DFT results

Within CHGNet 0.3.0 (machine-learned potential), fluorite-type AuAl2 is found to have a bulk modulus of 106 GPa.
Within r2SCAN+rVV10, GaP (space group P63/mmc) (P = 1.5 GPa) is found to have a bulk modulus of 54 GPa. Experiment gives GaP (zincblende, F-43m) at ambient pressure a bulk modulus of 88.7 GPa.
Within SevenNet-0 (machine-learned potential), Fe2Co5Cu3 (space group P3m1) is found to have a bulk modulus of 116 GPa.
GaScO3 (space group R3) was studied in MACE-MPA-0 (machine-learned potential), where its bulk modulus equals 141 GPa.
Li2PbGa (space group P4/mmm) was studied in PET-OMAD-S (machine-learned potential), where its bulk modulus equals 34 GPa.
NbRhCo2 (space group P4/mmm) was studied in PET-OMat-S (machine-learned potential), where its bulk modulus equals 222 GPa.
Within PBEsol, YPaO4 (space group I41/amd) is found to have a bulk modulus of 209 GPa.
Within PET-OMat-S (machine-learned potential), Nb2NiCo3 (space group P63/mmc) is found to have a bulk modulus of 195 GPa.
Within PBE, cubic perovskite PbMoO3 (space group Pm-3m) is found to have a bulk modulus of 186 GPa.
Within PBEsol, cubic perovskite PbSnO3 (space group Pm-3m) is found to have a bulk modulus of 165 GPa.
Within PET-OMat-S (machine-learned potential), PbCdSeTe (space group R3m) is found to have a bulk modulus of 45 GPa.
CuAu-type In0.5Ga0.5As was studied in PBEsol, where its bulk modulus equals 62 GPa.
Ni8CN (space group P4/mmm) was studied in MACE-MPA-0 (machine-learned potential), where its bulk modulus equals 217 GPa.
Within MACE-MPA-0 (machine-learned potential), ordered Ta1.5Nb0.5C (space group P21/m) is found to have a bulk modulus of 283 GPa.
Within PBEsol, Cu2AlGaO4 (space group P-3m1) is found to have a bulk modulus of 174 GPa.
Within Stillinger-Weber (force field), ordered ZnS0.6Se0.4 (space group I-4m2) is found to have a bulk modulus of 79 GPa.